ωB97X-D3(BJ) predicts that gaseous RuO2I (name: iododioxoruthenium) has a ZPE of 0.182 eV.
r2SCAN-D4/SMD//B3LYP-D4 with no outer waters gives the solution-phase exchange [MoOF4(OH)]⁻ + HF ⇄ [MoOF5]⁻ + H2O (solvent: water) (remark: not checked against measurements, and ωB97M-V/SMD's mean absolute error on binding constants is 8.1 log units) a log10 equilibrium constant (25 °C) of 3.1.